{"formula": "reaction MoH2(EtCp)2* → MoH(EtCp)2* + H* on Mo(110) precovered with 1.7 (EtCp) per nm²", "case": "cell cross-section 1.75 nm^2", "xc": "rev-vdW-DF2", "Mo-H distance in the transition state (breaking bond) [Å]": 2.44, "magnitude of the transition state's imaginary frequency (rigid slab) [cm-1]": 281, "net Bader charge on the adsorbate in the transition state [e]": -1.85, "zero-point correction to the forward barrier [eV]": -0.05}